Computed values

Calculations on K3Er2YS6 (space group C2/m) with r²SCAN+rVV10 yield a mean Bader basin volume (K) of 20.5 Å³, a mean Bader basin volume (Er) of 14.9 Å³, a mean Bader basin volume (Y) of 14.4 Å³ and a mean Bader basin volume (S) of 32.5 Å³.
With r²SCAN, we obtain for Sr<sub>2</sub>Zn<sub>4</sub>AlSi<sub>3</sub> (space group P-4m2) a mean Bader basin volume (Sr) of 18.2 Å³, a mean Bader basin volume (Zn) of 17.6 Å³, a mean Bader basin volume (Al) of 15.3 Å³ and a mean Bader basin volume (Si) of 23.3 Å³.
Calculations on Ba<sub>2</sub>PdOsO<sub>6</sub> (space group C2/m) with r²SCAN yield a mean Bader basin volume (Ba) of 22.3 Å³, a mean Bader basin volume (Pd) of 16.9 Å³, a mean Bader basin volume (Os) of 10.1 Å³ and a mean Bader basin volume (O) of 12.7 Å³.
With r²SCAN, we obtain for SrScAl4 (space group F-43m) a mean Bader basin volume (Sr) of 18.0 Å³, a mean Bader basin volume (Sc) of 14.3 Å³ and a mean Bader basin volume (Al) of 22.8 Å³.